Simulation summary

hexagonal lanthanum sesquioxide (P-3m1), F atom occupying an O lattice site neighboring an O vacancy, charge -3, spin 1, on the O site with 6 La at a mean 2.73 Å and the O site with 4 La at a mean 2.39 Å, about C1 symmetry, nucleus: La with 6 O at 2.41 to 3.16 Å, 3.75 Å from the atom with the most spin
functional: DD-PBE0 on HSE06 geometries
remark: hardly checked against measurements for such a metal; the ground state is unsure; the orbital term is left out, and may be large; the isotropic part lacks core polarization
isotropic ¹³⁹La hyperfine coupling a: 41.3 MHz
axial ¹³⁹La hyperfine coupling b (A∥ = a + 2b): 5.65 MHz